| Formula | Case | Method | Remark | Result |
|---|---|---|---|---|
| gas-phase reaction Zr2Cl8 → 2 ZrCl4 | - | r2SCAN-D4//PBE0-D3(BJ) | not checked against measurements | ΔHd at 298 K (dissociation) 35.3 kJ mol⁻¹ |
| hydroxylated monoclinic HfO2(-111), with 2.3 terminal OH and 2.3 bridging OH per nm² | C atom (bonded to 3 H and In, and to Hf of the surface) of intact adsorbed InMe3, coverage 0.76 per nm² | PBEsol ΔSCF on r2SCAN+rVV10 geometries | not checked against measurements | ΔBE(C 1s) vs. C bonded to 3 H and In in InMe3(g) -0.94 eV |
| free-standing (010) slab of monoclinic (P21/c) ZrO2 with 6 cation layers | O → 2 Cl substitution, 1 per 27 Å² on each side | one-shot HSE06 on r2SCAN+rVV10 orbitals and geometries | not checked against measurements; the k-mesh can miss a band edge | electron affinity from the bulk CBM, averaged over both surfaces 4.00 eV |
| amorphous mixed oxide of indium, gallium and zinc in the atomic proportions 3:1:1 | H atom (neighbours Zn at 1.72 Å (which has 4 O), In at 1.89 Å (4 O); nearest O at 2.49 and 2.52 Å) at interstitial H (charge 0; as H on metal; nearest metals Zn at 1.7 Å, In at 1.9 Å, In at 3.4 Å, In at 3.5 Å and Zn at 3.6 Å) | LAK on r2SCAN geometries | a learned potential made the glass; the structure isn't a minimum in HSE06; this form is never the stable one in HSE06 | s-projected atomic spin population (PAW sphere) 0.094 electrons |